* MoNi<sub>8</sub> (I4/mmm): PET-OMat-S (machine-learned potential) formation energy per atom -0.05 eV/atom
* SiSe<sub>2</sub> (Ibam), under uniaxial strain of -0.75% in the [100] direction: r2SCAN+D3(BJ) (remark: doubtful: it relaxed to a cell whose proportions differ from the given one's by over 8%) m<sub>e</sub>* 0.68 m_e
* BiNi<sub>2</sub>F<sub>9</sub> (P321): DFT (r2SCAN) cell volume per atom 12.8 Å^3/atom
* TlAsH<sub>4</sub> (C2): hybrid DFT (HSE06) (remark: doubtful: it includes the strain energy of another functional's geometry) formation energy per atom 0.29 eV/atom
* Au<sub>3</sub>Zn (Immm): optB86b-vdW density of states within about 0.2 eV of the Fermi energy 0.269 states/eV per atom, average Fermi velocity 10.80 10⁵ m/s
* cubic antiperovskite Ca<sub>3</sub>GeO, biaxially strained by +2% in the (001) plane: hybrid DFT (HSE06) strong-absorption onset (α = 10 μm⁻¹) 1.612 eV, spectral reflectance at 589 nm 35.34 %, refractive index at a wavelength of 589 nm 3.542, extinction coefficient κ (λ = 589 nm) 1.131, refractive index at a wavelength of 193 nm 0.885, extinction coefficient κ (λ = 193 nm) 1.366
* Y2AuCu (Pmc21): hybrid DFT (HSE06) calculated band gap 0.00 eV
* cubic perovskite SrFeO3 (Pm-3m), +2% biaxial strain in the (001) plane, other dimensions held: PET-OMat-S (machine-learned potential) E(ε) − E(0) 8.463 meV atom⁻¹, mean in-plane stress σ<sub>∥</sub> (positive = tensile) 5.379 GPa
* Ti<sub>2</sub>VCr<sub>2</sub>N<sub>5</sub> (R3m): DFT-PBEsol cell volume per atom 8.8 Å^3/atom
* ZnGa<sub>2</sub>SeTe<sub>3</sub> (P1), P1 chemical order, 50% hetero-pairs: M08-HX calculated band gap 4.37 eV
* Pt<sub>2</sub>ZnSi<sub>2</sub> (C2/m): DFT-PBEsol cell volume per atom 15.9 Å^3/atom
* Zr6OsNi (I4/mmm): MACE-MPA-0 (machine-learned potential) formation energy per atom -0.22 eV/atom